Within harmonic transition-state theory on RPBE//rev-vdW-DF2, the CH$_{2}$OH(a) → HCHO(a) + H(a) step on the C49-TiSi$_{2}$(021) slab terminated by Si (bulk cell with a < c < b) is found to have a log10(k$_{1}$/s⁻¹), forward step, T = 200 °C of 6.8, a log10(k$_{1}$/s⁻¹), forward step, T = 300 °C of 7.9 and a log10(k$_{1}$/s⁻¹), forward step, T = 400 °C of 8.7.
Within harmonic transition-state theory on RPBE//rev-vdW-DF2, HCOOH* + Cl* → HCOO* + HCl* on Cu(111) is found to have a common logarithm of the rate constant of the forward reaction in s⁻¹ per site, at 200 °C and unit coverages of 7.4, a common logarithm of the rate constant of the forward reaction in s⁻¹ per site, at 300 °C and unit coverages of 8.4, a common logarithm of the rate constant of the forward reaction in s⁻¹ per site, at 400 °C and unit coverages of 9.1 and a log10 of the site-normalized backward rate constant in s⁻¹ at unit coverages, 300 °C of 11.6.
the reaction Rh(EtCp)* + O* → Rh(cyclo[C(CHCH3)CHCHCHCH])* + OH* on Rh(111) was studied in harmonic transition-state theory on RPBE//rev-vdW-DF2 (remark: the barrier may be too low, as DFT didn't follow the whole path), where its common logarithm of the rate constant of the forward reaction in s⁻¹ per site, at 200 °C and unit coverages equals 2.5, its common logarithm of the rate constant of the forward reaction in s⁻¹ per site, at 300 °C and unit coverages equals 4.3, its common logarithm of the rate constant of the forward reaction in s⁻¹ per site, at 400 °C and unit coverages equals 5.6 and its log10 of the site-normalized backward rate constant in s⁻¹ at unit coverages, 300 °C equals 12.2.
Within harmonic transition-state theory on optB88-vdW//rev-vdW-DF2, the bond-breaking step that turns adsorbed CHCNH$_{2}$ into adsorbed CCNH$_{2}$ plus hydrogen adatom on Ni/Si-terminated NiSi(111) (remark: the same calculation in rev-vdW-DF2 missed its lab check on barriers) is found to have a log10(k$_{1}$/s⁻¹), forward step, T = 200 °C of -5.5, a log10(k$_{1}$/s⁻¹), forward step, T = 300 °C of -2.3, a log10(k$_{1}$/s⁻¹), forward step, T = 400 °C of 0.0, a log10 of the site-normalized backward rate constant in s⁻¹ at unit coverages, 300 °C of -0.1 and a base-10 logarithm of the reactive sticking coefficient at 300 °C of 0.0.
Within harmonic transition-state theory on optB88-vdW//rev-vdW-DF2, breakdown of CH$_{2}$CH(CH$_{2}$)O already adsorbed on molybdenum (110) into CH$_{2}$CHO* and CH$_{2}$* (remark: the same calculation in rev-vdW-DF2 missed its lab check on barriers) is found to have a log10(k$_{1}$/s⁻¹), forward step, T = 200 °C of 8.4, a log10(k$_{1}$/s⁻¹), forward step, T = 300 °C of 9.3, a log10(k$_{1}$/s⁻¹), forward step, T = 400 °C of 9.9 and a log10 of the site-normalized backward rate constant in s⁻¹ at unit coverages, 300 °C of 4.2.
Within harmonic transition-state theory on RPBE//rev-vdW-DF2, the bond-breaking step that turns adsorbed AlH(CH$_{3}$)Cl into adsorbed Al(CH$_{3}$)Cl plus hydrogen adatom on Al/Sc-terminated Al$_{3}$Sc(111) is found to have a log10(k$_{1}$/s⁻¹), forward step, T = 200 °C of 12.7, a log10(k$_{1}$/s⁻¹), forward step, T = 300 °C of 12.8, a log10(k$_{1}$/s⁻¹), forward step, T = 400 °C of 12.8, a log10 of the site-normalized backward rate constant in s⁻¹ at unit coverages, 300 °C of 9.0 and a base-10 logarithm of the reactive sticking coefficient at 300 °C of 0.0.
the elementary step CHC* → CH* + C* on the silicon-terminated (011) surface of PtSi (indexed with b < a < c) was studied in harmonic transition-state theory on rev-vdW-DF2 (remark: this method missed its lab check on barriers; the surface itself rearranges; only an estimate, as no saddle converged), where its log10(k$_{1}$/s⁻¹), forward step, T = 200 °C equals -16.4, its log10(k$_{1}$/s⁻¹), forward step, T = 300 °C equals -11.6, its log10(k$_{1}$/s⁻¹), forward step, T = 400 °C equals -8.2 and its log10 of the site-normalized backward rate constant in s⁻¹ at unit coverages, 300 °C equals 6.4.
the reaction Ir(hfac)* + O* → Ir* + CF3C(O)2CHC(CF3)O* on Ir(111) (hfac: hexafluoroacetylacetonate) was studied in harmonic transition-state theory on r²SCAN+rVV10//rev-vdW-DF2 (remark: the same calculation in rev-vdW-DF2 missed its lab check on barriers; the saddle is only one stage's, and another may be higher; DFT didn't follow the whole path), where its common logarithm of the rate constant of the forward reaction in s⁻¹ per site, at 200 °C and unit coverages equals -10.0, its common logarithm of the rate constant of the forward reaction in s⁻¹ per site, at 300 °C and unit coverages equals -6.4, its common logarithm of the rate constant of the forward reaction in s⁻¹ per site, at 400 °C and unit coverages equals -3.8 and its log10 of the site-normalized backward rate constant in s⁻¹ at unit coverages, 300 °C equals -1.2.
Within harmonic transition-state theory on optB88-vdW//rev-vdW-DF2, the fragmentation of adsorbed SiI$_{2}$N(CH$_{3}$)$_{2}$ into N(CH$_{3}$)$_{2}$ and SiI$_{2}$ adspecies on Si-terminated t-MoSi$_{2}$(112) (remark: the same calculation in rev-vdW-DF2 missed its lab check on barriers) is found to have a log10(k$_{1}$/s⁻¹), forward step, T = 200 °C of 11.5, a log10(k$_{1}$/s⁻¹), forward step, T = 300 °C of 11.8 and a log10(k$_{1}$/s⁻¹), forward step, T = 400 °C of 12.0.
WO(OH)Cl$_{2}$* → WO$_{2}$Cl$_{2}$* + H* on W(110) was studied in harmonic transition-state theory on optB88-vdW//rev-vdW-DF2 (remark: the same calculation in rev-vdW-DF2 missed its lab check on barriers), where its log10(k$_{1}$/s⁻¹), forward step, T = 200 °C equals 7.1, its log10(k$_{1}$/s⁻¹), forward step, T = 300 °C equals 8.1 and its log10(k$_{1}$/s⁻¹), forward step, T = 400 °C equals 8.7.
AlH(CH$_{3}$)I(a) → AlH(CH$_{3}$)(a) + I(a) on the Al-terminated (110) face of Al$_{3}$Ta was studied in harmonic transition-state theory on r²SCAN+rVV10//rev-vdW-DF2 (remark: the same calculation in rev-vdW-DF2 missed its lab check on barriers), where its log10(k$_{1}$/s⁻¹), forward step, T = 200 °C equals 7.9, its log10(k$_{1}$/s⁻¹), forward step, T = 300 °C equals 8.7, its log10(k$_{1}$/s⁻¹), forward step, T = 400 °C equals 9.2, its log10 of the site-normalized backward rate constant in s⁻¹ at unit coverages, 300 °C equals 11.2 and its base-10 logarithm of the reactive sticking coefficient at 300 °C equals 0.0.
the reaction Al(CH3)Cl* → AlCl* + CH3* on Al-terminated RuAl(100) was studied in harmonic transition-state theory on rev-vdW-DF2 (remark: this method missed its lab check on barriers), where its log10(k$_{1}$/s⁻¹), forward step, T = 200 °C equals 6.0, its log10(k$_{1}$/s⁻¹), forward step, T = 300 °C equals 7.2, its log10(k$_{1}$/s⁻¹), forward step, T = 400 °C equals 8.0 and its log10 of the site-normalized backward rate constant in s⁻¹ at unit coverages, 300 °C equals 9.5.
Within harmonic transition-state theory on r²SCAN+rVV10//rev-vdW-DF2, H$_{2}$O* + I* → HI* + OH* on Al-terminated θ-CuAl$_{2}$(001) (remark: the same calculation in rev-vdW-DF2 missed its lab check on barriers) is found to have a common logarithm of the rate constant of the forward reaction in s⁻¹ per site, at 200 °C and unit coverages of 5.7, a common logarithm of the rate constant of the forward reaction in s⁻¹ per site, at 300 °C and unit coverages of 6.8, a common logarithm of the rate constant of the forward reaction in s⁻¹ per site, at 400 °C and unit coverages of 7.6 and a log10 of the site-normalized backward rate constant in s⁻¹ at unit coverages, 300 °C of 10.4.
SiFCH$_{3}$(a) → CH$_{3}$(a) + SiF(a) at the Si-terminated Mo$_{3}$Si(110) surface was studied in harmonic transition-state theory on RPBE//rev-vdW-DF2, where its log10(k$_{1}$/s⁻¹), forward step, T = 200 °C equals 1.1, its log10(k$_{1}$/s⁻¹), forward step, T = 300 °C equals 3.1, its log10(k$_{1}$/s⁻¹), forward step, T = 400 °C equals 4.5 and its log10 of the site-normalized backward rate constant in s⁻¹ at unit coverages, 300 °C equals 4.1.
the reaction TaHCp2* → TaCp2* + H* on Si-terminated TaSi2(10-12) was studied in harmonic transition-state theory on optB88-vdW//rev-vdW-DF2 (remark: the same calculation in rev-vdW-DF2 missed its lab check on barriers; the barrier may be too low, as DFT didn't follow the whole path; the barrier may be far too high, as the path may not begin at the reactant's lowest pose), where its log10(k$_{1}$/s⁻¹), forward step, T = 200 °C equals 2.5, its log10(k$_{1}$/s⁻¹), forward step, T = 300 °C equals 4.2, its log10(k$_{1}$/s⁻¹), forward step, T = 400 °C equals 5.5 and its log10 of the site-normalized backward rate constant in s⁻¹ at unit coverages, 300 °C equals 5.7.
Within harmonic transition-state theory on optB88-vdW//rev-vdW-DF2, the fragmentation of adsorbed WO(OH) into WO and OH adspecies on Si-terminated t-WSi$_{2}$(112) (remark: the same calculation in rev-vdW-DF2 missed its lab check on barriers) is found to have a log10(k$_{1}$/s⁻¹), forward step, T = 200 °C of 7.7, a log10(k$_{1}$/s⁻¹), forward step, T = 300 °C of 8.6, a log10(k$_{1}$/s⁻¹), forward step, T = 400 °C of 9.2 and a log10 of the site-normalized backward rate constant in s⁻¹ at unit coverages, 300 °C of 6.3.
Within harmonic transition-state theory on RPBE//rev-vdW-DF2, the reaction Ru(tmm)(CO)3* + O* → Ru(CO)3* + CH2C(CH2)CH2O* on Ru(0001) precovered with 10.1 O per nm² (1.59 nm² cell, tmm: trimethylenemethane) (remark: the barrier may be far too high, as the path may not begin at the reactant's lowest pose; the barrier may be too low, as DFT didn't follow the whole path; DFT didn't follow the whole path; may be too fast, as any rise to the separated fragments isn't counted) is found to have a common logarithm of the rate constant of the forward reaction in s⁻¹ per site, at 200 °C and unit coverages of -11.1, a common logarithm of the rate constant of the forward reaction in s⁻¹ per site, at 300 °C and unit coverages of -6.9 and a common logarithm of the rate constant of the forward reaction in s⁻¹ per site, at 400 °C and unit coverages of -4.0.
SiHN(CH$_{3}$)$_{2}$* dissociation to SiN(CH$_{3}$)$_{2}$* + H* over the Ru/Si-terminated CsCl-type RuSi(110) slab was studied in harmonic transition-state theory on optB88-vdW//rev-vdW-DF2 (remark: the same calculation in rev-vdW-DF2 missed its lab check on barriers), where its log10(k$_{1}$/s⁻¹), forward step, T = 200 °C equals 9.9, its log10(k$_{1}$/s⁻¹), forward step, T = 300 °C equals 10.8, its log10(k$_{1}$/s⁻¹), forward step, T = 400 °C equals 11.4 and its log10 of the site-normalized backward rate constant in s⁻¹ at unit coverages, 300 °C equals 10.2.
CH$_{2}$NH(a) → CHNH(a) + H(a) on the Al-terminated (110) face of Al$_{3}$Ti was studied in harmonic transition-state theory on r²SCAN+rVV10//rev-vdW-DF2 (remark: the same calculation in rev-vdW-DF2 missed its lab check on barriers), where its log10(k$_{1}$/s⁻¹), forward step, T = 200 °C equals 7.6, its log10(k$_{1}$/s⁻¹), forward step, T = 300 °C equals 8.5, its log10(k$_{1}$/s⁻¹), forward step, T = 400 °C equals 9.2, its log10 of the site-normalized backward rate constant in s⁻¹ at unit coverages, 300 °C equals 10.1 and its base-10 logarithm of the reactive sticking coefficient at 300 °C equals 0.0.
Within harmonic transition-state theory on optB88-vdW//rev-vdW-DF2, the bond-breaking step that turns adsorbed C$_{2}$H$_{2}$ into adsorbed CHC plus hydrogen adatom on Al/Rh-terminated RhAl(110) (remark: the same calculation in rev-vdW-DF2 missed its lab check on barriers) is found to have a log10(k$_{1}$/s⁻¹), forward step, T = 200 °C of -0.9, a log10(k$_{1}$/s⁻¹), forward step, T = 300 °C of 1.8, a log10(k$_{1}$/s⁻¹), forward step, T = 400 °C of 3.7, a log10 of the site-normalized backward rate constant in s⁻¹ at unit coverages, 300 °C of 4.3 and a base-10 logarithm of the reactive sticking coefficient at 300 °C of 0.0.
Within harmonic transition-state theory on optB88-vdW//rev-vdW-DF2, the bond-breaking step that turns adsorbed CH$_{3}$I into adsorbed CH$_{3}$ plus iodine adatom on Co/Si-terminated CoSi(100) (remark: the same calculation in rev-vdW-DF2 missed its lab check on barriers) is found to have a log10(k$_{1}$/s⁻¹), forward step, T = 200 °C of 7.3, a log10(k$_{1}$/s⁻¹), forward step, T = 300 °C of 8.2, a log10(k$_{1}$/s⁻¹), forward step, T = 400 °C of 8.8, a log10 of the site-normalized backward rate constant in s⁻¹ at unit coverages, 300 °C of -0.1 and a base-10 logarithm of the reactive sticking coefficient at 300 °C of 0.0.
the reaction Mo((CH3)3CNH)((CH3)3CN)(NH2)* + H* → Mo((CH3)3CN)(NH2)* + (CH3)3CNH2* on Mo/N-terminated β-Mo2N(001) was studied in harmonic transition-state theory on rev-vdW-DF2 (remark: this method missed its lab check on barriers; the program warned about an electronic state; the saddle is only one stage's, and another may be higher; DFT didn't follow the whole path), where its common logarithm of the rate constant of the forward reaction in s⁻¹ per site, at 200 °C and unit coverages equals -9.7, its common logarithm of the rate constant of the forward reaction in s⁻¹ per site, at 300 °C and unit coverages equals -5.6, its common logarithm of the rate constant of the forward reaction in s⁻¹ per site, at 400 °C and unit coverages equals -2.8 and its log10 of the site-normalized backward rate constant in s⁻¹ at unit coverages, 300 °C equals -4.1.
Within harmonic transition-state theory on rev-vdW-DF2, the elementary step *SiN(CH$_{3}$)$_{2}$ + *H → *HN(CH$_{3}$)$_{2}$ + *Si on the Ni-terminated (100) surface of δ-phase Ni$_{2}$Si (b < a < c setting) (remark: this method missed its lab check on barriers) is found to have a common logarithm of the rate constant of the forward reaction in s⁻¹ per site, at 200 °C and unit coverages of -4.0, a common logarithm of the rate constant of the forward reaction in s⁻¹ per site, at 300 °C and unit coverages of -1.0 and a common logarithm of the rate constant of the forward reaction in s⁻¹ per site, at 400 °C and unit coverages of 1.0.
CH$_{3}$CH(CH$_{3}$)NCHC(a) → CH$_{3}$C(CH$_{3}$)NCHC(a) + H(a) on the Si-terminated (111) face of CoSi$_{2}$ was studied in harmonic transition-state theory on r²SCAN+rVV10//rev-vdW-DF2 (remark: the same calculation in rev-vdW-DF2 missed its lab check on barriers), where its log10(k$_{1}$/s⁻¹), forward step, T = 200 °C equals 1.2, its log10(k$_{1}$/s⁻¹), forward step, T = 300 °C equals 3.2, its log10(k$_{1}$/s⁻¹), forward step, T = 400 °C equals 4.6 and its log10 of the site-normalized backward rate constant in s⁻¹ at unit coverages, 300 °C equals 4.7.